{"formula": "Ir/Ta(100) (single adatom)", "xc": "DFT (PBEsol)", "remark": "the same calculation in r2SCAN+rVV10 missed its lab check on barriers", "minimum activation energy for surface diffusion by hopping [eV]": 2.331, "exchange-mechanism migration barrier of the adatom at the surface [eV]": 1.961}
{"formula": "gaseous V(OiPr)⁺", "case": "quartet, cation of: isopropoxovanadium", "xc": "ωB97X-D3(BJ)", "V Hirshfeld charge [e]": 0.94, "Hirshfeld (stockholder) charge of the isopropoxy moiety [e]": 0.06, "Hirshfeld spin population on the V atom": 3.05, "Hirshfeld fragment spin of the propan-2-olato ligand": -0.05}
{"formula": "α-quartz SiO2(10-10) with 7.6 vicinal silanols per nm²", "case": "band of the Si-O stretch of OH bonded to Si (mixed with the motion of the slab's own bonds; the lower in wavenumber of 2 such; 5 modes per cell), supercell cross-section 1.3 nm²", "xc": "r²SCAN+rVV10", "remark": "not checked against measurements", "absolute IR intensity A per cell (E-field perpendicular to the surface) [km/mol]": 26}
{"formula": "vacancy-compensated Al-doped Hf0.5Zr0.5O2 in the antipolar Pbca structure, 6.25% Al on cation sites, 1.56% V_O on O sites", "case": "in-plane cell vectors of the polar phase's (001) plane scaled by -3% biaxial strain, own orientation of lowest energy, one special quasi-random Hf15Zr15Al2O63 cell", "xc": "r²SCAN+rVV10", "average volume per cation [Å³]": 32.53, "σ_∥ (mean in-plane stress, tensile positive) [GPa]": -3.7}
{"formula": "adsorbed CH3I on Mo(110)", "xc": "detailed balance with unit sticking on rev-vdW-DF2", "remark": "this method missed its lab check on binding energies", "log10 of the desorption rate constant in s⁻¹ at 200 °C": 2.0, "log10 of the desorption rate constant in s⁻¹ at 300 °C": 4.2, "log10 of the desorption rate constant in s⁻¹ at 400 °C": 5.7}
{"formula": "gas-phase dissociative ionization e⁻ + Zn(acac)2 → Zn(acac) + acac⁺ (rearranged) + 2 e⁻", "case": "acac: acetylacetonato", "xc": "r²SCAN-D4//ωB97X-D3(BJ)", "remark": "not checked against measurements", "thermochemical threshold at 0 K [eV]": 12.62}
{"formula": "a-In–Ga–Zn–O with cation ratio In:Ga:Zn = 1:3:2", "case": "Zn atom (bonded to 5 O at 1.95 to 2.26 Å), defect-free, melt-quenched sample 3", "xc": "HSE06 on r²SCAN geometries", "remark": "such values missed their lab check; a learned potential made the glass", "⁶⁷Zn NQCC (C_Q) [MHz]": 19.2}
{"formula": "TiO2 in the rutile structure with Ge occupying 1 of the Ti sites in 8 formula units", "case": "(001)-oriented film under +2% biaxial strain, space group P-1", "xc": "r²SCAN+rVV10", "remark": "not checked against measurements", "effective coordination number (ECN) of germanium": 5.9, "greatest distance of any Ge atom from its ideal site [angstrom]": 0.00, "greatest distance of any O atom from its ideal site [angstrom]": 0.06}
{"formula": "bare Ru(0001)", "case": "(benzene)(1,3-cyclohexadiene)ruthenium adsorbed on a full inhibitor layer of butanethiol (bound by BuSH → C4H9S* + ½ H2; 5.7 per nm²), 1.57 nm² cell", "xc": "optB88-vdW//r²SCAN+rVV10", "remark": "not checked against measurements", "adsorption energy for molecular (undissociated) adsorption, negative if favorable [eV]": -0.69}
{"formula": "amorphous HfO2 on monolayer WSe2", "case": "O atom (bonded to 4 Hf at 2.05 to 2.82 Å; 6.6 Å into the amorphous HfO2 from the interface) in a stack", "xc": "HSE06 ΔSCF on HSE06+D3(BJ) geometries", "remark": "atoms' shifts narrowly missed their lab check; one small model of the interface", "O 1s binding energy shift relative to the average inside the amorphous HfO2 [eV]": 0.06}
{"formula": "β-Si3N4(0001) surface terminated with 6.0 OH nm⁻² and 6.0 NH nm⁻²", "case": "tricarbonyl(trimethylenemethane)ruthenium adsorbed on a full inhibitor layer of bis(dimethylamino)dimethylsilane (bound by SiMe2(NMe2)2 + H* → SiC4H12N* + C2H7N; 2.0 per nm²), simulation cell cross-section 1.50 nm²", "xc": "transition-state theory on optB88-vdW//r²SCAN+rVV10", "remark": "not checked against measurements; the slab has a lower form; with estimated vibrations", "lg(k_des/s⁻¹), molecular desorption, T = 150 °C": 12.1}
{"formula": "AlMe3 adsorbed on a free monolayer of h-BN", "case": "coverage 0.74 per nm², intact", "xc": "ωB97M-V//r²SCAN+rVV10", "remark": "not checked against measurements", "adsorption energy relative to ½ Al2Me6 [eV]": -0.19}
{"formula": "amorphous InGaZnO4", "case": "O atom (neighbours Ga at 1.93 Å (which has 4 O), Zn at 1.96 Å (3 O), In at 2.13 Å (5 O), In at 2.48 Å (5 O); 2.03 Å from the defect) at an O vacancy (charge +2; the missing O was bonded to 2 In and 1 Zn; nearest metals In at 1.9 Å, In at 2.3 Å, Zn at 2.4 Å, Ga at 3.4 Å and Ga at 3.5 Å), 1 eV broadening, energy scale calibrated to ZnO's measured peak", "xc": "LAK with a full core hole on r²SCAN geometries", "remark": "not checked against measurements; a learned potential made the glass; includes a lasting rearrangement of the glass", "cross section at the 1st of 2 maxima in the O K-edge NEXAFS spectrum [Mb]": 0.99, "absolute height of the 2nd of 2 peaks in the oxygen K-edge absorption spectrum [Mb]": 0.78}
{"formula": "sigma-5 (310)[001] symmetric tilt grain boundary in fcc Cu with Ge impurity", "case": "solute on the Cu site 1.6 Å away from the interface plane, boundary area of 0.81 nm² per solute atom", "xc": "r2SCAN meta-GGA", "remark": "this method missed its lab check", "impurity segregation energy with respect to the substitutional position in bulk Cu (negative = attractive) [eV]": -0.15}
{"formula": "Si0.5Ge0.5(100)-(2×1) surface, each dimer atom capped by one H", "case": "etch step (*Si)2(*SiH)GeH + H2O(g) → (*Si)(*SiH)GeH(OH) + *SiH (H2O breaking the Ge-Si back bond), 1.22 nm² cell, Ge site starting with one 1.54 Å bond to H and 2.40, 2.41 and 2.44 Å bonds to Si", "xc": "r²SCAN+rVV10", "remark": "this method missed its lab check on barriers; one random arrangement of the alloy", "E_a from the adsorbed state [eV]": 1.84, "TS energy relative to separated reactants [eV]": 1.59, "backward reaction barrier [eV]": 0.95, "max_(i<j) (E_j − E_i) along the reaction path [eV]": 1.84}
{"formula": "bare (110) face of NiAl", "case": "C atom (bonded to 3 H and C) of intact adsorbed acetic acid, surface coverage 1.08 nm⁻²", "xc": "PBEsol ΔSCF on r²SCAN+rVV10 geometries", "remark": "its lab check passed, but had no case like this; at best metastable, as a reacted form is lower; the hole is probably overscreened in this small cell; a charge-transfer final state, so the main line may lie higher", "binding energy E_b of the carbon 1s level with respect to the Fermi energy after calibration to one experimental line [eV]": 286.31}
{"formula": "a-In–Ga–Zn–O with cation ratio In:Ga:Zn = 2:1:2", "case": "O atom (bonded to 1 In, 1 Ga and 1 Zn; 2.60 Å from the defect) at an O vacancy (charge +2; the missing O was bonded to 1 In and 2 Ga; nearest metals Ga at 2.6 Å, In at 2.7 Å, Ga at 2.8 Å, Zn at 3.3 Å and Ga at 3.3 Å)", "xc": "r2SCAN meta-GGA", "remark": "such values missed their lab check; a learned potential made the glass", "¹⁷O quadrupolar coupling constant C_Q [MHz]": 4.66, "asymmetry parameter η of the electric field gradient tensor": 0.42}
{"formula": "O-site vacancy in amorphous quaternary In–Ga–Zn–O, In:Ga:Zn = 1:4:1", "case": "sample #2, 174 atoms", "xc": "HSE06 + transition-state theory with r²SCAN prefactors", "remark": "a learned potential made the glass; not checked against measurements", "E_a of defect diffusion in charge state +2, 100–400 °C [eV]": 1.14, "common logarithm of the pre-exponential diffusion constant D₀ in cm² s⁻¹, charge state +2, 100 to 400 °C": -1.9}
{"formula": "monoclinic ZrO2", "sg": "P21/c", "case": "S on O's site, on the O site with 3 Zr neighbours at a mean 2.09 Å, net spin 1 μB at charge +3 and 0 μB at charge +2, in a metastable form at charge +2", "xc": "HSE06 hybrid DFT", "remark": "it has rearranged away from the named sites; one charge is never the lowest (negative U); such energies were too low in their lab check", "vertical emission energy for radiative capture of an electron by the defect in charge state +3 [eV]": 3.11, "E_opt (vertical), electron photoionization to the conduction band from charge +2 [eV]": 5.21}
{"formula": "a-Ga-Zn-O (cation ratio Ga:Zn = 1:5)", "case": "Zn atom (bonded to 4 O; 3.74 Å from the defect) at an O vacancy (charge +2; the missing O was bonded to 4 Zn; nearest metals Zn at 2.4 Å, Zn at 2.5 Å, Zn at 2.5 Å, Zn at 2.7 Å and Zn at 3.6 Å)", "xc": "r2SCAN meta-GGA", "remark": "not checked against measurements; a learned potential made the glass; without the cell's charged background, about 0.2 eV higher per unit of positive charge; with the core hole its sign may differ", "initial-state contribution to the Zn 1s binding energy shift from the average over Zn atoms in the defect-free film [eV]": 0.13, "initial-state contribution to the Zn 1s binding energy shift, referenced to the same atom with no defect present [eV]": 0.18}
{"formula": "CHC adsorbed on the Si/Ti-terminated Ti5Si3(0001) surface", "xc": "r²SCAN+rVV10//rev-vdW-DF2", "remark": "the same calculation in rev-vdW-DF2 missed its lab check; run without spin, with rev-vdW-DF2's change with spin added; the program warned about an electronic state", "formation energy w.r.t. CH4(g) + H2(g) [eV]": 1.06}
{"formula": "corundum (aluminum(III) oxide)", "case": "In_Al defect", "xc": "r2SCAN meta-GGA", "remark": "this charge state isn't settled", "nearest-neighbour distance d_NN of In (neighbour: O), charge +1 [angstrom]": 1.98, "In displacement from the ideal lattice site, charge state +1 [angstrom]": 0.20}
{"formula": "bare Rh(111)", "case": "surface Rh atom (bonded to 9 Rh, and to S of the adsorbate; 0.1 Å above the adsorbate-free surface's top heavy atom; one of 3 alike) beside reacted SOCl2 (split into OS (on Rh) and 2 × Cl (on Rh)), coverage 1.01 per nm²", "xc": "r²SCAN+rVV10", "remark": "other products may be lower", "length of the shortest rhodium–rhodium bond [angstrom]": 2.66, "d_max(Rh–Rh) [angstrom]": 2.79, "length of the Rh-S bond to the adsorbed species [angstrom]": 2.19}
{"formula": "bare (100) face of TiN", "case": "reaction RuO4 → RuO2* + O* + O* (in which further bonds part too), simulation cell cross-section 1.16 nm²", "xc": "optB88-vdW//r²SCAN+rVV10", "remark": "r2SCAN+rVV10 missed its lab check on barriers; a higher saddle may lie on the way; other bonds change too; the adsorbed molecule has a nearly broken bond", "activation barrier relative to the adsorbed state [eV]": 1.65}
{"formula": "solid W(C16H20)(Me)2 (C16H20 has SMILES CC(C)(c1ccc[cH-]1)C(C)(C)c1ccc[cH-]1)", "case": "P21/c molecular crystal with 4 formula units in the primitive unit cell", "xc": "r²SCAN+rVV10//rev-vdW-DF2", "remark": "the same calculation in rev-vdW-DF2 missed its lab check on differences between like compounds", "vibrationless sublimation energy Δ_subE at 0 K [kJ mol⁻¹]": 123.6, "ΔH_subl at 298 K (est., static energy less 2RT) [kJ mol⁻¹]": 118.7}
{"formula": "monoclinic HfO2, space group P21/c, doped with scandium (6.25% of cation sites) and containing 1.56% compensating oxygen vacancies", "case": "in-plane cell vectors of the polar phase's (001) plane scaled by -2% biaxial strain, own orientation of lowest energy, one special quasi-random Hf30Sc2O63 cell", "xc": "r²SCAN+rVV10", "mean net Bader charge of Sc [e]": 2.10, "mean net Bader charge of Hf [e]": 2.71, "mean net Bader charge of O [e]": -1.36}
{"formula": "ZrO2 (Pca2₁) doped with Sn at 12.5% of the cation sublattice", "case": "zero stress, single Zr28Sn4O64 SQS, single domain, axis 1 ∥ long axis, axis 3 ∥ P (fluorite reference)", "xc": "r2SCAN meta-GGA", "remark": "not checked against measurements", "e33 piezoelectric coefficient [C/m2]": -2.47, "e31 piezoelectric coefficient [C/m2]": -3.81, "e32 piezoelectric coefficient [C/m2]": -2.54, "e15 piezoelectric coefficient [C/m2]": -0.50, "e24 piezoelectric coefficient [C/m2]": 0.52}
{"formula": "CHCHCCH bound to the silicon-terminated (10-11) face of hexagonal-phase MoSi2", "xc": "optB88-vdW//rev-vdW-DF2", "remark": "the same calculation in rev-vdW-DF2 missed its lab check", "formation energy w.r.t. CH4(g) + H2(g) [eV]": 3.94}
{"formula": "a-In-Zn-O (cation ratio In:Zn = 1:3)", "case": "O atom (bonded to 1 In and 3 Zn; to 1 In and 4 Zn without the defect; 2.85 Å from the defect) at an O vacancy holding one H (charge -1; as H on metal; the missing O was bonded to 1 In and 3 Zn; nearest metals Zn at 1.9 Å, Zn at 2.0 Å, Zn at 2.1 Å, In at 2.1 Å and Zn at 3.0 Å)", "xc": "r2SCAN meta-GGA", "remark": "such values missed their lab check; a learned potential made the glass; it may ionize in a larger cell; metals trap two of the electrons, and in HSE06 such forms are almost never as stable as charge +1", "¹⁷O quadrupolar coupling constant C_Q [MHz]": 2.73, "asymmetry parameter η of the electric field gradient tensor": 0.44}
{"formula": "gas-phase proton-transfer reaction BBr3 + HI → BBr2I + HBr", "xc": "ωB97M-V//ωB97X-D3(BJ)", "enthalpy change of the reaction at 298 K [kJ mol⁻¹]": 17.3, "reaction Gibbs free energy (T = 100 °C, p = 1 bar) [kJ mol⁻¹]": 13.9, "reaction Gibbs free energy (T = 200 °C, p = 1 bar) [kJ mol⁻¹]": 13.0, "reaction Gibbs free energy (T = 300 °C, p = 1 bar) [kJ mol⁻¹]": 12.2, "reaction Gibbs free energy (T = 400 °C, p = 1 bar) [kJ mol⁻¹]": 11.3}
{"formula": "acetic acid adsorbed on fluorinated monoclinic HfO2(-111), with 18.3 F per nm²", "case": "molecular adsorption, coverage 0.76 nm⁻²", "xc": "r²SCAN+rVV10", "remark": "not checked against measurements; the surface is metastable, as it has a lower form; a bond of the surface opens", "adsorption energy E_ads (negative = exothermic) [eV]": -1.51}
{"formula": "HfO2:Ba (Pca2₁, 3.12% cation-site substitution, 1.56% of O sites vacant for charge balance)", "case": "single-domain (001) epitaxial film at -2% in-plane biaxial strain, single Hf31BaO63 SQS, 1 ∥ long axis, 3 ∥ polarization defined relative to the fluorite phase", "xc": "DFT (PBEsol)", "remark": "not checked against measurements", "e33 piezoelectric coefficient [C/m2]": -0.83, "e31 piezoelectric coefficient [C/m2]": -0.89, "e32 piezoelectric coefficient [C/m2]": -1.57, "e15 piezoelectric coefficient [C/m2]": -0.04, "e24 piezoelectric coefficient [C/m2]": 0.72}